Calculated properties

HSE06 + SOC predicts that n-type conduction in Mg₆SnO₈ (#225) has a Seebeck coefficient at 900 K (doping 1e+18 per cm³) of -504 μV/K, a Seebeck coefficient at 900 K (doping 1e+19 per cm³) of -308 μV/K and a Seebeck coefficient at 900 K (doping 1e+20 per cm³) of -132 μV/K.
r²SCAN gives Nb2NiRuSn2 (I-42d) (at 600 K) a lattice thermal conductivity (a) of 6.7 W/(m K), a lattice thermal conductivity (b) of 6.7 W/(m K) and a lattice thermal conductivity (c) of 6.1 W/(m K).